At the r2SCAN+U level, MnGeF<sub>6</sub> [#14] shows an average atomic basin volume of manganese from Bader analysis of 10.0 Å^3, an average atomic basin volume of germanium from Bader analysis of 5.4 Å^3 and an average atomic basin volume of fluorine from Bader analysis of 14.6 Å^3.
At the r²SCAN level, PtNi<sub>4</sub>Fe<sub>3</sub> [#51] shows an average atomic basin volume of iron from Bader analysis of 10.6 Å^3, an average atomic basin volume of nickel from Bader analysis of 11.2 Å^3 and an average atomic basin volume of platinum from Bader analysis of 17.0 Å^3.
According to r²SCAN, Mn2Rh5GeB2 [P4/mbm] has an average atomic basin volume of manganese from Bader analysis of 10.8 Å^3, an average atomic basin volume of rhodium from Bader analysis of 15.5 Å^3, an average atomic basin volume of germanium from Bader analysis of 12.3 Å^3 and an average atomic basin volume of boron from Bader analysis of 6.9 Å^3.
According to r²SCAN, antiperovskite CuNi<sub>3</sub>N has an average atomic basin volume of nickel from Bader analysis of 10.3 Å^3, an average atomic basin volume of copper from Bader analysis of 12.3 Å^3 and an average atomic basin volume of nitrogen from Bader analysis of 7.5 Å^3.
According to r²SCAN, MoNbTa [#107] has an average atomic basin volume of tantalum from Bader analysis of 17.2 Å^3, an average atomic basin volume of niobium from Bader analysis of 16.0 Å^3 and an average atomic basin volume of molybdenum from Bader analysis of 18.1 Å^3.
According to r²SCAN, Ba<sub>2</sub>PN<sub>3</sub> [#63] has an average atomic basin volume of barium from Bader analysis of 24.9 Å^3, an average atomic basin volume of phosphorus from Bader analysis of 4.0 Å^3 and an average atomic basin volume of nitrogen from Bader analysis of 16.6 Å^3.
According to r²SCAN, Pd<sub>9</sub>Mg<sub>2</sub>Ca [#123] has an average atomic basin volume of calcium from Bader analysis of 11.2 Å^3, an average atomic basin volume of magnesium from Bader analysis of 5.4 Å^3 and an average atomic basin volume of palladium from Bader analysis of 18.7 Å^3.
According to r²SCAN, ZrSnP<sub>2</sub>O<sub>8</sub> [#12] has an average atomic basin volume of zirconium from Bader analysis of 10.0 Å^3, an average atomic basin volume of tin from Bader analysis of 20.9 Å^3, an average atomic basin volume of phosphorus from Bader analysis of 2.8 Å^3 and an average atomic basin volume of oxygen from Bader analysis of 16.1 Å^3.
At the r²SCAN level, MgNiRh4Al2 [P4/mmm] shows an average atomic basin volume of magnesium from Bader analysis of 4.7 Å^3, an average atomic basin volume of nickel from Bader analysis of 10.4 Å^3, an average atomic basin volume of rhodium from Bader analysis of 20.0 Å^3 and an average atomic basin volume of aluminum from Bader analysis of 5.7 Å^3.
At the r²SCAN level, IrScSb [#62] shows an average atomic basin volume of scandium from Bader analysis of 11.4 Å^3, an average atomic basin volume of iridium from Bader analysis of 25.6 Å^3 and an average atomic basin volume of antimony from Bader analysis of 21.1 Å^3.
According to r²SCAN, Ag2TiO3 [C2/c] has an average atomic basin volume of silver from Bader analysis of 18.7 Å^3, an average atomic basin volume of titanium from Bader analysis of 7.0 Å^3 and an average atomic basin volume of oxygen from Bader analysis of 11.9 Å^3.
At the r²SCAN level, AgZn8 [I4/mmm] shows an average atomic basin volume of silver from Bader analysis of 17.8 Å^3 and an average atomic basin volume of zinc from Bader analysis of 14.1 Å^3.
At the r²SCAN level, K₂TiSi₆O₁₅ [Cc] shows an average atomic basin volume of potassium from Bader analysis of 21.5 Å^3, an average atomic basin volume of titanium from Bader analysis of 6.7 Å^3, an average atomic basin volume of silicon from Bader analysis of 2.8 Å^3 and an average atomic basin volume of oxygen from Bader analysis of 17.4 Å^3.
According to r2SCAN+U, WMgF<sub>6</sub> [#148] has an average atomic basin volume of magnesium from Bader analysis of 4.5 Å^3, an average atomic basin volume of tungsten from Bader analysis of 11.2 Å^3 and an average atomic basin volume of fluorine from Bader analysis of 15.1 Å^3.
According to r²SCAN, Zr2TiNiIr2Al3 [Amm2] has an average atomic basin volume of zirconium from Bader analysis of 13.3 Å^3, an average atomic basin volume of titanium from Bader analysis of 10.1 Å^3, an average atomic basin volume of nickel from Bader analysis of 24.6 Å^3, an average atomic basin volume of iridium from Bader analysis of 28.1 Å^3 and an average atomic basin volume of aluminum from Bader analysis of 9.2 Å^3.
At the r²SCAN level, Ga<sub>2</sub>AgCa<sub>2</sub> [#127] shows an average atomic basin volume of calcium from Bader analysis of 15.1 Å^3, an average atomic basin volume of silver from Bader analysis of 30.8 Å^3 and an average atomic basin volume of gallium from Bader analysis of 28.1 Å^3.